Calculated properties

GFN1-xTB (tight binding) run on rhombohedral Al3In2P4Sb (R3m, No. 160), (11-20) in-plane biaxial strain of +2% finished: energy relative to the unstrained cell = 6.364 meV/atom, mean in-plane stress, positive in tension = 2.246 GPa
PET-OMAD-S (machine-learned potential) run on Cd5ZnSeS3Te2 (Cm), -3% biaxial strain in the (010) plane finished: energy relative to the unstrained cell = 10.85 meV/atom, mean in-plane stress, positive in tension = -2.016 GPa